Calculated properties

diaspore-type HO2Sc, temperature: 300, bands: hse06, doping: 19 by Boltzmann transport with scattering in proportion to the density of states (r2SCAN's bands fitted to HSE06's, with spin-orbit coupling) => Seebeck coefficient α at 300 K for 10¹⁹ cm⁻³ electron doping with relaxation time τ ∝ 1/DOS -414 μV/K, S (p = 10¹⁹ cm⁻³, T = 300 K, 1/τ ∝ DOS) 373 μV/K
In4S9Sb2 in P-3c1, No. 165, temperature: 300, bands: hse06, doping: 19 by Boltzmann transport with scattering in proportion to the density of states (r2SCAN's bands fitted to HSE06's, with spin-orbit coupling) => Seebeck coefficient α at 300 K for 10¹⁹ cm⁻³ electron doping with relaxation time τ ∝ 1/DOS -166 μV/K, S (p = 10¹⁹ cm⁻³, T = 300 K, 1/τ ∝ DOS) 451 μV/K
AsGe2P3Zn2 in C2, No. 5, temperature: 300, bands: hse06, doping: 19 by Boltzmann transport with scattering in proportion to the density of states (r2SCAN's bands fitted to HSE06's, with spin-orbit coupling) => Seebeck coefficient α at 300 K for 10¹⁹ cm⁻³ electron doping with relaxation time τ ∝ 1/DOS -243 μV/K, S (p = 10¹⁹ cm⁻³, T = 300 K, 1/τ ∝ DOS) 149 μV/K